{"formula": "Cu2SrZr", "sg": "P4/mmm", "xc": "r2SCAN+SOC", "atomic volume [Å³/atom]": 21.2}